Formula, Case, Theory, Remark, Result
gaseous HfCp2(OMe)2⁻, "doublet, anion of: bis(cyclopentadienyl)dimethoxohafnium", ωB97X-D3(BJ), more diffuse functions might bind the anion more; the ion is at best metastable, max ∠(Cp–Hf–O) 108 degrees; θ(O–Hf–O) 84 degrees
the gas-phase dissociative ionization e⁻ + MnBr(CO)5 → Mn(CO)5 + Br⁺ + 2 e⁻, -, B2GP-PLYP-D3(BJ)//ωB97X-D3(BJ), not checked against measurements; the double hybrid and the other functionals disagree, 0 K thermochemical threshold energy 13.79 eV
bare TiN(100), "tricarbonyl(trimethylenemethane)ruthenium adsorbed on a full inhibitor layer of ethanol (bound by EtOH → C2H5O* + ½ H2; 6.7 per nm²), less one molecule per cell,, 1.78 nm² cell", transition-state theory on r2SCAN+rVV10, not checked against measurements; with estimated vibrations, "Arrhenius E_des for intact molecular desorption at 250 °C 0.49 eV; log10(ν_des / s⁻¹) for desorption of the intact molecule at 250 °C 17.6; log10[k_des,mol (s⁻¹)] at 150 °C 11.7; log10[k_des,mol (s⁻¹)] at 250 °C 12.9"
ZrO2 in space group Pca2₁ (No. 29), "(011)-oriented film, ε = -1% (biaxial), monodomain, x1 along the long cell axis, x3 along P referenced to fluorite", DFT (PBEsol), not checked against measurements, "effective d33 of a film clamped by its substrate, along the film normal -1.41 pm/V"